When WF6 adsorbed on a full inhibitor layer of (dimethylamino)trimethylsilane (bound by SiMe3(NMe2) + H* → SiC3H9* + C2H7N; 2.8 per nm²) on a-SiO2 with a surface OH coverage of 4.1 per nm² (surface cell area 1.45 nm²) is calculated with HSE06-D3(BJ)//r2SCAN+rVV10 (remark: not checked against measurements; one patch of a glass that a learned potential made; the slab has a lower form), the energy change on adsorption of the intact molecule (negative if bound) is -0.39 eV.